dimer-reconstructed Si(100)-(2×1) surface with each dimer atom capped by one F, etch step (*Ge)2SiF2 + F(g) → (*Ge)SiF3 + *Ge• (F• breaking the Si-Ge back bond, from the Si side; once the site has reacted with 1 F2; Ge in place of three of the site's Si neighbours), periodic surface cell, 1.18 nm² in area by HSE06-D3(BJ)//r²SCAN+rVV10 (remark: this method missed its lab check on barriers; a barrierless path may exist; its electronic state is in doubt; semilocal DFT tends to lower or remove radicals' barriers; the path was followed in a higher electronic state; the saddle covers only a later part of the step) -> barrier height measured from the initial state of the reaction path 0.02 eV, transition-state energy relative to the separated reactants -3.04 eV
(101) surface of α-cristobalite SiO$_{2}$ with a single-silanol density of 4.9 nm⁻², etch step (*O)2SiF2 + CHF3(g) → (*O)SiF3 + *OCHF2 (CHF3 breaking the Si-O back bond; once the site has reacted with 1 HF), simulation box with 1.63 nm² in-plane area by RPBE//r²SCAN+rVV10 (remark: r2SCAN+rVV10 missed its lab check on barriers) -> energy barrier from the adsorbed reactants to the transition state 2.62 eV, transition-state energy relative to the separated reactants 2.80 eV, ΔE‡_rev 1.99 eV, overall forward barrier (maximum energy rise between any two states in reaction order) 2.80 eV